Calculated properties

transition-state theory on rev-vdW-DF2//r2SCAN+rVV10 (no better than guessing on published processes) predicts that the initial uptake of MoO2Br2 with no inhibitor on bare Mo(110) versus methylated amorphous SiO2 (a model of SiOCH), with 2.8 Si-CH3 and 1.4 OH per nm² (precursor at 10 Pa) (remark: this method missed its lab check on sticking probabilities; first steps on ideal surfaces, not a film's selectivity; one patch of a glass that a learned potential made; the slab may have a lower form; this approach missed its lab check on selectivity; uptake on Mo(110) may be too high) has a log10 uptake rate on Mo(110) minus log10 uptake rate on SiOCH at 250 °C of 7.4, a log10 uptake rate on Mo(110) minus log10 uptake rate on SiOCH at 400 °C of 6.9 and a log10 uptake rate on Mo(110) minus log10 uptake rate on SiOCH at 550 °C of 6.5.